Calculated properties

When interstitial O in amorphous In-Ga-Zn oxide (In:Ga:Zn = 1:3:2) (at a site where it rests at charge 0 as a peroxide ion, with O bonded to Ga at 1.96 Å, Zn at 2.13 Å, and O bonded to Ga at 1.94 Å, Ga at 2.19 Å, Fermi level at the conduction band minimum, against ½O2) is calculated with HSE06 (relaxed in HSE06) (remark: a learned potential made the glass; not checked against measurements, and a related check on crystals missed; one site in one model), the defect formation energy E^f[X^q] for q = 0 is 0.60 eV, the defect formation energy E^f[X^q] for q = -1 is -0.03 eV and the defect formation energy E^f[X^q] for q = -2 is -1.55 eV.

We ran rev-vdW-DF2 on a single Ge-for-Al substitution 4.3 Å under the mixed Al–Rh termination of RhAl(110) (remark: this method missed its lab check on pure metals) and found that its substitutional formation energy E_form (Ge supplied by solid germanium, Al removed to solid aluminum) is 1.55 eV.